Q: What does TASK give for Sr3Ge2O7 (space group I4/mmm) (+3% uniaxial strain along [110])?
A: The conduction-band effective mass is 0.42 m_0.

Task: estimate the CAM-B3LYP result for Al7NSb6 (space group I-4m2) (remark: doubtful: the k-mesh, or the interpolation on it, may be too coarse).
Answer: calculated lowest direct bandgap 5.640 eV

Q: What does r²SCAN+D3(BJ) give for C7Br5N (space group Pc) (remark: doubtful)?
A: The conduction-band effective mass is 1.76 m_0.

Q: What does DFT-PBEsol give for Sr2AuO2I (space group R-3m) (on the lattice of Ba2AuO2I)?
A: The bulk elastic modulus is 23 GPa.

Task: estimate the DFT (LDA) result for PtSi2 (space group Pnnm) (on the lattice of PtGe2).
Answer: electronic DOS in a window of about ±0.2 eV centered on the Fermi energy 0.387 states/eV per atom

Task: estimate the HISS result for V6MnCo (space group Cmmm) (-0.75% biaxial strain in the (010) plane).
Answer: electronic DOS in a window of about ±0.4 eV centered on the Fermi energy 0.668 states/eV per atom

Q: What does PBEsol+DMFT give for ZrMoSnS6 (space group P3m1)?
A: The largest persistent d-electron local moment in the paramagnet is 0.479 μB, the largest instantaneous d-electron local moment is 1.928 μB and the mass enhancement m*/m is 1.440.

Task: estimate the PET-OMat-S (machine-learned potential) result for AuPTe (space group Cm) (+1.2% uniaxial strain along [010]) (remark: doubtful: it relaxed to a cell whose proportions differ from the given one's by over 8%).
Answer: ΔE vs. the undeformed cell 1.342 meV per atom and uniaxial stress (+ tensile, − compressive) 1.353 GPa

Q: What does DFT-r2SCAN give for Ga2Al4N5As (space group Cm)?
A: The volume is 12 Å3/atom.

Q: What does PET-OMat-S (machine-learned potential) give for Zr3O (space group R-3c) (+2.25% uniaxial strain along [11-20], other dimensions held)?
A: The ΔE vs. the undeformed cell is 5.072 meV per atom and the uniaxial stress (+ tensile, − compressive) is 3.872 GPa.

Task: estimate the AM05 result for Hf5Pb (space group Cmmm).
Answer: electronic DOS in a window of about ±0.2 eV centered on the Fermi energy 0.895 states/eV per atom

Task: estimate the DFT-r2SCAN result for Cu2C2N2TeSe (space group P3m1).
Answer: conduction-band effective mass 0.49 m_0

Task: estimate the rSCAN result for Mn2CoAl3 (space group P4/mmm) (remark: doubtful: it includes the strain energy of another functional's geometry).
Answer: enthalpy of formation -0.4 eV atom⁻¹

Q: What does SevenNet-0 (machine-learned potential) give for La4Ni8CuAgSb6 (space group I-42m)?
A: The lowest ω_opt(Γ) (< 0 if imaginary) is -30.62 cm^-1.

Task: estimate the AM05 result for SrAg3Al2 (space group P6/mmm) (+3% uniaxial strain along [0001], other dimensions held) (remark: doubtful).
Answer: ΔE vs. the undeformed cell 7.487 meV per atom

Task: estimate the rMS-RPBEl result for Ti2Ni7 (space group Fmmm).
Answer: electronic DOS in a window of about ±0.2 eV centered on the Fermi energy 0.959 states/eV per atom